Relaxed structures from a DFT study of Te on P's site at the Ga core of the Lomer edge dislocation in GaP (F-43m)

They can include metastable forms and reference structures, such as a clean host or a free molecule. Learned potentials proposed many of the starting structures, and made any amorphous part.

The defect in the dipole's cell (Ga280P279Te, charge +1), relaxed in r2SCAN:
560
Lattice="19.1433 -19.3605 -1.9294 19.1434 19.3605 1.9258 0 0 15.4207" pbc="T T T"
Ga 19.166 -17.303 -0.002
P 17.364 -15.869 -0.002
P 21.181 -15.92 -0.002
Ga 19.658 -11.776 -0.002
Ga 23.495 -11.805 -0.002
Ga 15.91 -11.674 -0.001
Ga 12.146 -11.51 -0.001
P 25.492 -10.453 -0.003
P 21.596 -10.392 -0.003
P 10.207 -10.258 -0.001
P 14.078 -10.265 -0.002
P 17.822 -10.341 -0.002
Ga 8.293 -6.42 -0.001
Ga 12.115 -6.426 -0.001
Ga 15.882 -6.327 -0.002
Ga 19.609 -6.238 -0.002
Ga 23.459 -6.212 -0.003
Ga 27.384 -6.123 -0.003
Ga 31.324 -6.12 -0.003
P 10.207 -5.163 -0.001
P 6.454 -5.033 -0.001
P 13.96 -5.043 -0.001
P 17.671 -4.861 -0.002
P 21.477 -4.834 -0.002
P 25.36 -4.771 -0.003
P 33.347 -4.768 -0.003
P 29.353 -4.653 -0.003
Ga 11.311 -1.365 -0.001
Ga 8.916 -1.236 -0.001
Ga 15.383 -0.987 -0.002
Ga 5.305 -0.802 0
Ga 1.462 -0.717 0
Ga 19.002 -0.725 -0.002
Ga 22.852 -0.674 -0.002
Ga 35.868 -0.67 -0.003
Ga 26.79 -0.576 -0.003
Ga 31.919 -0.574 -0.003
P 18.786 -18.648 1.926
Ga 21.395 -14.554 1.926
Ga 17.583 -14.51 1.926
P 23.405 -13.2 1.926
P 19.543 -13.141 1.926
P 15.837 -12.997 1.926
Ga 10.205 -8.97 1.927
Ga 14.069 -8.974 1.926
Ga 17.829 -9.005 1.927
Ga 21.605 -9.005 1.926
Ga 25.488 -9.021 1.926
Ga 29.352 -9.023 1.927
P 8.272 -7.708 1.927
P 12.141 -7.711 1.928
P 15.951 -7.634 1.928
P 19.697 -7.6 1.928
P 23.534 -7.614 1.925
P 27.419 -7.558 1.925
Ga 10.198 -3.906 1.944
Ga 6.557 -3.736 1.933
Ga 13.841 -3.75 1.927
Ga 17.512 -3.531 1.944
Ga 21.303 -3.462 1.927
Ga 25.232 -3.374 1.925
Ga 33.479 -3.37 1.924
Ga 29.355 -3.221 1.925
P 8.436 -2.456 1.943
P 4.912 -2.135 1.929
P 19.3 -2.075 1.929
P 23.154 -2.035 1.926
P 35.556 -2.032 1.924
P 27.157 -1.927 1.925
P 31.55 -1.926 1.924
Ga 7.822 1.822 1.939
Ga 3.876 2.01 1.929
Ga 16.527 2.011 1.94
Ga 20.392 2.059 1.927
Ga 24.177 2.117 1.925
Ga 34.526 2.118 1.924
Ga 27.702 2.574 1.924
Ga 31.002 2.576 1.925
P 5.981 3.337 1.929
P 14.423 3.371 1.95
P 18.368 3.442 1.925
P 22.193 3.493 1.926
P 25.758 3.77 1.925
P 32.944 3.771 1.925
P 29.351 4.121 1.925
Ga 8.269 7.429 1.928
Ga 12.146 7.438 1.933
Ga 16.065 7.565 1.926
Ga 19.901 7.589 1.925
Ga 23.648 7.688 1.925
Ga 27.411 7.851 1.925
P 10.206 8.893 1.928
P 14.068 8.914 1.927
P 17.966 8.975 1.925
P 21.736 9.022 1.925
P 25.479 9.097 1.925
Ga 23.68 13.043 1.925
Ga 19.962 13.138 1.926
Ga 16.108 13.156 1.926
P 18.089 14.534 1.926
P 21.898 14.517 1.926
P 11.968 -2.457 1.955
P 15.535 -2.193 1.982
P 10.176 3.043 1.952
Ga 12.465 2.021 2.141
Ga 19.168 -17.303 3.853
P 17.365 -15.87 3.853
P 21.183 -15.921 3.853
Ga 19.658 -11.776 3.854
Ga 23.494 -11.805 3.854
Ga 15.909 -11.674 3.854
Ga 12.146 -11.51 3.854
P 21.595 -10.392 3.854
P 25.489 -10.449 3.855
P 10.207 -10.258 3.855
P 14.078 -10.265 3.854
P 17.822 -10.341 3.855
Ga 8.287 -6.426 3.859
Ga 12.119 -6.428 3.858
Ga 15.876 -6.323 3.857
Ga 19.609 -6.239 3.86
Ga 23.457 -6.211 3.853
Ga 27.383 -6.121 3.853
Ga 31.324 -6.119 3.852
P 10.203 -5.178 3.867
P 6.452 -5.036 3.861
P 13.957 -5.038 3.862
P 17.673 -4.866 3.871
P 21.475 -4.833 3.855
P 25.359 -4.77 3.853
P 33.347 -4.767 3.852
P 29.353 -4.652 3.852
Ga 8.979 -1.198 3.856
Ga 11.398 -1.184 3.861
Ga 5.312 -0.798 3.858
Ga 15.098 -0.78 3.868
Ga 1.464 -0.717 3.855
Ga 18.957 -0.722 3.855
Ga 22.836 -0.672 3.853
Ga 35.869 -0.67 3.852
Ga 26.785 -0.575 3.853
Ga 31.919 -0.574 3.852
P 7.417 0.51 3.864
P 12.97 0.523 3.891
P 3.515 0.665 3.856
P 16.899 0.668 3.86
P 20.772 0.713 3.853
P 24.658 0.785 3.853
P 34.044 0.785 3.851
P 28.232 1.294 3.852
P 30.472 1.295 3.852
Ga 10.194 4.501 3.885
Ga 6.148 4.719 3.86
Ga 14.274 4.756 3.876
Ga 18.163 4.812 3.856
Ga 21.976 4.853 3.854
Ga 25.659 5.092 3.853
Ga 33.043 5.091 3.852
Ga 29.351 5.366 3.852
P 8.237 5.99 3.862
P 12.168 5.993 3.862
P 16.163 6.179 3.861
P 20.016 6.221 3.853
P 23.722 6.365 3.853
P 27.417 6.571 3.853
P 31.284 6.57 3.852
Ga 14.075 10.346 3.856
Ga 17.959 10.366 3.854
Ga 21.731 10.361 3.853
Ga 25.487 10.389 3.853
P 23.608 11.731 3.853
P 12.142 11.804 3.855
P 16.029 11.753 3.854
P 19.867 11.77 3.853
Ga 18.27 15.908 3.853
Ga 22.085 15.872 3.854
P 20.27 17.295 3.853
P 18.787 -18.648 5.781
Ga 21.396 -14.555 5.78
Ga 17.583 -14.511 5.78
P 23.406 -13.202 5.78
P 19.543 -13.143 5.781
P 15.837 -12.998 5.781
Ga 10.205 -8.971 5.784
Ga 14.069 -8.976 5.783
Ga 17.827 -9.004 5.783
Ga 21.605 -9.004 5.783
Ga 25.486 -9.018 5.781
Ga 29.352 -9.02 5.78
P 8.27 -7.713 5.786
P 12.142 -7.713 5.786
P 15.949 -7.633 5.785
P 19.696 -7.601 5.786
P 23.531 -7.612 5.781
P 27.418 -7.557 5.78
Ga 10.204 -3.884 5.785
Ga 6.57 -3.722 5.784
Ga 13.833 -3.719 5.782
Ga 17.47 -3.487 5.783
Ga 21.291 -3.457 5.781
Ga 25.227 -3.372 5.78
Ga 33.479 -3.37 5.78
Ga 29.353 -3.22 5.78
P 8.446 -2.434 5.785
P 11.96 -2.427 5.781
P 4.914 -2.133 5.785
P 15.493 -2.132 5.783
P 19.286 -2.068 5.783
P 23.145 -2.033 5.781
P 35.557 -2.032 5.779
P 27.153 -1.927 5.78
P 31.55 -1.926 5.78
Ga 7.853 1.837 5.787
Ga 12.544 1.85 5.809
Ga 3.882 2.012 5.783
Ga 16.525 2.022 5.787
Ga 20.389 2.06 5.781
Ga 24.175 2.118 5.781
Ga 34.527 2.118 5.779
Ga 27.701 2.574 5.779
Ga 31.001 2.575 5.78
P 10.203 3 5.787
P 5.987 3.333 5.783
P 14.42 3.341 5.785
P 18.373 3.443 5.782
P 22.192 3.491 5.781
P 25.757 3.77 5.78
P 32.944 3.77 5.779
P 29.351 4.12 5.78
Ga 8.265 7.434 5.789
Ga 12.147 7.437 5.788
Ga 16.07 7.572 5.788
Ga 19.901 7.59 5.781
Ga 23.649 7.689 5.78
Ga 27.411 7.851 5.78
P 10.206 8.894 5.784
P 14.069 8.916 5.784
P 17.97 8.98 5.784
P 21.737 9.022 5.781
P 25.48 9.097 5.78
Ga 23.678 13.042 5.783
Ga 19.963 13.139 5.781
Ga 16.109 13.157 5.781
P 18.089 14.535 5.781
P 21.898 14.517 5.782
Ga 19.168 -17.303 7.708
P 17.365 -15.87 7.708
P 21.183 -15.921 7.708
Ga 19.658 -11.777 7.708
Ga 23.496 -11.806 7.707
Ga 15.91 -11.676 7.709
Ga 12.146 -11.512 7.709
P 25.49 -10.45 7.706
P 21.596 -10.394 7.708
P 10.206 -10.261 7.709
P 14.078 -10.268 7.709
P 17.822 -10.344 7.709
Ga 8.293 -6.419 7.71
Ga 12.118 -6.419 7.709
Ga 15.871 -6.314 7.709
Ga 19.596 -6.226 7.708
Ga 23.453 -6.209 7.708
Ga 27.381 -6.121 7.708
Ga 31.324 -6.119 7.707
P 10.207 -5.164 7.71
P 6.457 -5.029 7.71
P 13.954 -5.026 7.709
P 17.657 -4.844 7.708
P 21.47 -4.83 7.708
P 25.356 -4.769 7.708
P 33.347 -4.767 7.708
P 29.352 -4.652 7.708
Ga 8.991 -1.191 7.709
Ga 11.411 -1.188 7.71
Ga 5.319 -0.793 7.71
Ga 15.089 -0.788 7.709
Ga 1.466 -0.716 7.71
Ga 18.947 -0.714 7.708
Ga 22.833 -0.671 7.708
Ga 35.87 -0.67 7.707
Ga 26.784 -0.575 7.708
Ga 31.92 -0.574 7.707
P 7.424 0.515 7.71
P 12.985 0.515 7.709
P 3.518 0.665 7.71
P 16.892 0.668 7.708
P 20.77 0.713 7.708
P 24.657 0.785 7.708
P 34.045 0.785 7.707
P 28.231 1.295 7.707
P 30.471 1.295 7.707
Ga 10.205 4.471 7.709
Ga 6.151 4.719 7.71
Ga 14.263 4.73 7.709
Ga 18.161 4.813 7.708
Ga 21.975 4.852 7.708
Ga 25.658 5.091 7.707
Ga 33.042 5.09 7.707
Ga 29.35 5.366 7.707
P 8.245 5.98 7.71
P 12.167 5.984 7.709
P 16.153 6.168 7.709
P 20.015 6.221 7.708
P 23.721 6.363 7.707
P 27.417 6.569 7.707
P 31.284 6.569 7.707
Ga 14.076 10.349 7.709
Ga 17.962 10.37 7.709
Ga 21.731 10.361 7.709
Ga 25.486 10.387 7.71
P 23.607 11.729 7.71
P 12.142 11.805 7.709
P 16.03 11.754 7.709
P 19.87 11.773 7.709
Ga 18.271 15.909 7.709
Ga 22.088 15.874 7.709
P 20.272 17.295 7.709
P 18.786 -18.648 9.636
Ga 21.396 -14.555 9.635
Ga 17.583 -14.511 9.636
P 23.405 -13.201 9.635
P 19.543 -13.143 9.636
P 15.837 -12.998 9.637
Ga 10.205 -8.971 9.635
Ga 14.069 -8.976 9.634
Ga 17.827 -9.004 9.634
Ga 21.605 -9.005 9.633
Ga 25.488 -9.021 9.634
Ga 29.352 -9.023 9.633
P 8.27 -7.713 9.633
P 12.142 -7.713 9.633
P 15.949 -7.633 9.632
P 19.696 -7.601 9.63
P 23.533 -7.614 9.634
P 27.418 -7.558 9.635
Ga 10.205 -3.884 9.635
Ga 6.57 -3.722 9.636
Ga 13.833 -3.719 9.636
Ga 17.47 -3.487 9.634
Ga 21.291 -3.456 9.635
Ga 25.227 -3.372 9.635
Ga 33.479 -3.37 9.635
Ga 29.353 -3.221 9.635
P 8.446 -2.434 9.634
P 11.96 -2.427 9.639
P 4.914 -2.133 9.636
P 15.493 -2.131 9.634
P 19.286 -2.068 9.634
P 23.145 -2.033 9.635
P 35.557 -2.032 9.635
P 27.154 -1.927 9.635
P 31.55 -1.926 9.635
Ga 7.853 1.837 9.633
Ga 12.545 1.85 9.609
Ga 3.882 2.011 9.637
Ga 16.526 2.022 9.63
Ga 20.389 2.06 9.635
Ga 24.175 2.118 9.636
Ga 34.526 2.118 9.634
Ga 27.701 2.575 9.635
Ga 31.001 2.575 9.635
P 10.204 3 9.632
P 5.987 3.333 9.636
P 14.421 3.341 9.633
P 18.373 3.443 9.635
P 22.192 3.491 9.636
P 25.757 3.77 9.635
P 32.944 3.77 9.635
P 29.351 4.12 9.635
Ga 8.266 7.433 9.631
Ga 12.147 7.437 9.63
Ga 16.069 7.572 9.63
Ga 19.9 7.589 9.636
Ga 23.647 7.686 9.635
Ga 27.41 7.849 9.635
P 10.207 8.894 9.635
P 14.069 8.916 9.634
P 17.969 8.98 9.634
P 21.736 9.021 9.636
P 25.478 9.093 9.635
Ga 23.682 13.046 9.636
Ga 19.964 13.139 9.637
Ga 16.109 13.157 9.637
P 18.089 14.535 9.637
P 21.899 14.518 9.636
P 17.673 -4.866 11.546
P 12.97 0.524 11.527
Ga 10.194 4.5 11.534
Ga 14.274 4.756 11.542
Ga 19.166 -17.303 11.564
P 17.364 -15.869 11.564
P 21.181 -15.92 11.563
Ga 19.658 -11.776 11.563
Ga 23.495 -11.806 11.562
Ga 15.909 -11.674 11.564
Ga 12.146 -11.51 11.564
P 25.492 -10.453 11.562
P 21.596 -10.392 11.562
P 10.207 -10.258 11.564
P 14.078 -10.265 11.563
P 17.822 -10.341 11.562
Ga 8.287 -6.426 11.561
Ga 12.119 -6.428 11.56
Ga 15.876 -6.323 11.56
Ga 19.609 -6.24 11.556
Ga 23.458 -6.211 11.562
Ga 27.383 -6.122 11.562
Ga 31.324 -6.12 11.562
P 10.204 -5.178 11.552
P 6.452 -5.036 11.558
P 13.957 -5.038 11.556
P 21.476 -4.833 11.561
P 25.359 -4.77 11.562
P 33.347 -4.768 11.563
P 29.353 -4.653 11.562
Ga 8.98 -1.198 11.562
Ga 11.398 -1.183 11.559
Ga 5.312 -0.798 11.563
Ga 15.098 -0.78 11.551
Ga 1.464 -0.717 11.565
Ga 18.957 -0.722 11.562
Ga 22.837 -0.672 11.563
Ga 35.869 -0.67 11.562
Ga 26.785 -0.575 11.563
Ga 31.92 -0.574 11.562
P 7.417 0.51 11.556
P 3.515 0.665 11.565
P 16.9 0.668 11.557
P 20.772 0.713 11.563
P 24.659 0.785 11.563
P 34.044 0.786 11.562
P 28.231 1.295 11.563
P 30.471 1.295 11.563
Ga 6.148 4.719 11.56
Ga 18.162 4.812 11.562
Ga 21.976 4.852 11.563
Ga 25.659 5.091 11.563
Ga 33.043 5.091 11.562
Ga 29.35 5.366 11.563
P 8.237 5.99 11.557
P 12.168 5.993 11.557
P 16.163 6.179 11.556
P 20.016 6.221 11.564
P 23.721 6.364 11.563
P 27.417 6.569 11.563
P 31.284 6.569 11.563
Ga 14.075 10.346 11.563
Ga 17.959 10.366 11.564
Ga 21.73 10.36 11.562
Ga 25.485 10.386 11.562
P 23.607 11.729 11.561
P 12.142 11.804 11.564
P 16.029 11.752 11.564
P 19.867 11.77 11.564
Ga 18.271 15.909 11.564
Ga 22.088 15.874 11.563
P 20.272 17.295 11.563
Ga 12.465 2.021 13.278
P 15.536 -2.193 13.436
P 18.785 -18.648 13.491
Ga 21.396 -14.554 13.491
Ga 17.583 -14.51 13.491
P 23.406 -13.201 13.491
P 19.543 -13.141 13.491
P 15.837 -12.997 13.492
Ga 10.205 -8.97 13.491
Ga 14.069 -8.974 13.491
Ga 17.829 -9.005 13.49
Ga 21.606 -9.005 13.49
Ga 25.488 -9.022 13.49
Ga 29.353 -9.023 13.49
P 8.272 -7.708 13.492
P 12.141 -7.711 13.49
P 15.951 -7.634 13.489
P 19.697 -7.6 13.489
P 23.534 -7.614 13.49
P 27.419 -7.559 13.49
Ga 10.199 -3.905 13.475
Ga 6.557 -3.736 13.486
Ga 13.841 -3.749 13.491
Ga 17.512 -3.531 13.472
Ga 21.303 -3.462 13.489
Ga 25.232 -3.374 13.49
Ga 33.479 -3.37 13.49
Ga 29.355 -3.221 13.49
P 8.436 -2.456 13.476
P 11.968 -2.456 13.464
P 4.912 -2.135 13.491
P 19.3 -2.075 13.488
P 23.154 -2.035 13.49
P 35.556 -2.032 13.49
P 27.157 -1.927 13.49
P 31.55 -1.926 13.49
Ga 7.822 1.822 13.481
Ga 3.876 2.01 13.492
Ga 16.527 2.011 13.477
Ga 20.392 2.058 13.489
Ga 24.177 2.117 13.491
Ga 34.526 2.118 13.49
Ga 27.701 2.574 13.491
Ga 31.001 2.576 13.49
P 10.176 3.043 13.467
P 5.981 3.337 13.491
P 14.423 3.371 13.468
P 18.368 3.441 13.492
P 22.193 3.493 13.491
P 25.758 3.77 13.491
P 32.944 3.771 13.49
P 29.351 4.121 13.49
Ga 8.269 7.429 13.491
Ga 12.146 7.438 13.485
Ga 16.065 7.565 13.492
Ga 19.9 7.589 13.491
Ga 23.648 7.688 13.491
Ga 27.411 7.851 13.49
P 10.206 8.893 13.491
P 14.068 8.914 13.491
P 17.966 8.975 13.492
P 21.736 9.022 13.491
P 25.479 9.097 13.491
Ga 23.678 13.042 13.488
Ga 19.962 13.138 13.491
Ga 16.108 13.156 13.492
P 18.088 14.534 13.491
P 21.897 14.517 13.49
P 7.415 0.515 15.42
Te 13.043 0.554 15.42
P 3.513 0.666 15.421
P 16.955 0.677 15.418
P 20.8 0.718 15.419
P 24.668 0.786 15.419
P 34.044 0.786 15.417
P 28.235 1.294 15.418
P 30.474 1.297 15.418
Ga 10.216 4.494 15.42
Ga 6.15 4.718 15.42
Ga 14.249 4.737 15.419
Ga 18.158 4.811 15.419
Ga 21.974 4.852 15.419
Ga 25.658 5.092 15.418
Ga 33.043 5.092 15.417
Ga 29.35 5.366 15.418
P 8.245 5.98 15.42
P 12.166 5.996 15.42
P 16.148 6.163 15.419
P 20.013 6.22 15.419
P 23.72 6.364 15.418
P 27.417 6.57 15.418
P 31.284 6.57 15.418
Ga 14.075 10.345 15.419
Ga 17.96 10.366 15.419
Ga 21.731 10.361 15.418
Ga 25.487 10.389 15.418
P 23.608 11.731 15.417
P 12.142 11.803 15.419
P 16.029 11.752 15.419
P 19.867 11.77 15.419
Ga 18.27 15.908 15.419
Ga 22.085 15.872 15.418
P 20.27 17.295 15.418
